Formula  Space group  Case  Theory  Result
hexagonal Y₇Au₃  #186  -  r2SCAN  E_form -0.60 eV atom⁻¹
monoclinic CdGa₂Cl₈  #7  -  HSE06  calculated smallest direct gap 5.16 eV
monoclinic Bi₂W₃O₁₀(TeO₃)₂  #15  neutral Te vacancy defect (Vac_Te), Te-rich  r2SCAN+rVV10  formation energy E_f 5.22 eV
Th2Pd2In  P4/mbm  -  r2SCAN  magnetic moment 0.00 μ_B/atom
(110)-oriented cubic ordered Cd₀.₂₅Zn₀.₇₅S surface  #215  -  r2SCAN+rVV10  electron affinity at the semilocal level 4.02 eV; VBM depth below vacuum (semi-local functional) 6.31 eV
tetragonal ordered Cd₀.₅Zn₀.₅Se  #115  -  r2SCAN+rVV10  equilibrium crystal shape (ECS) elongation 1; flatness of the Wulff polyhedron 1.02; proportion of the equilibrium particle surface occupied by the dominant facet type 67 %; Wulff-shape surface energy Σγ_hkl A_hkl/ΣA_hkl 0.50 J m-2; formation energy of a 5 nm nanoparticle -0.659 eV atom⁻¹; sphericity Ψ of the equilibrium particle shape 0.91
tetragonal Ti₃Nb₂  #139  -  optB86b-vdW  calculated band-gap energy 0.00 eV
trigonal ZrSnSe₄  #164  -  r2SCAN+rVV10  bulk modulus B 34 GPa
Fe5Ni6Ge  Immm  (011) surface  r2SCAN  surface energy 2.14 J m-2
Cs16CaHg7I8Br24  Cm  (010) surface  r2SCAN  surface energy 0.09 J m-2
monoclinic Sr₅Au₂Bi₅  #12  -  r2SCAN+rVV10  modulus of rigidity 17 GPa; Young's modulus 45 GPa
monoclinic Sr₂VO(PO₄)₂  #9  -  r2SCAN  bulk modulus B 106 GPa